First-principles data

At the r2SCAN on HSE06 geometries level, a pair made of a substitutional As impurity and a lattice vacancy (As_Ge–V_Ge) in Ge-I (at the measured lattice, charge 0, spin 1/2, about Cs symmetry, nucleus: Ge with 4 Ge at 2.45 to 2.46 Å, 4.18 Å from the atom with the most spin) (remark: probably depends on the cell's size; sensitive to the k-mesh; rough, as it's sensitive to the k-mesh; the isotropic part lacks core polarization) shows a ⁷³Ge Fermi contact hyperfine interaction of -6.80 MHz and an anisotropic ⁷³Ge hyperfine coupling constant b (A∥ = a + 2b) of -2.04 MHz.

According to HSE06, Cu replacing Ge (Cu_Ge) in rutile GeO₂ [No. 136] (charge -2, spin 1/2, about C2h symmetry, nucleus: Ge with 6 O at 1.83 to 1.96 Å, 3.38 Å from the atom with the most spin, mean of 2 alike) (remark: the isotropic part lacks core polarization) has a ⁷³Ge Fermi contact hyperfine interaction of -2.22 MHz and an anisotropic ⁷³Ge hyperfine coupling constant b (A∥ = a + 2b) of -0.19 MHz.